Simulation summary

K$_2$PdZnCdCl$_8$ (space group Cm, #8) was studied in rev-vdW-DF2 (remark: doubtful: it includes the strain energy of another functional's geometry), where its energy of mixing from K2PdZn2Cl8 and K2PdCd2Cl8 in the C2/m structure equals 0.590 meV/atom.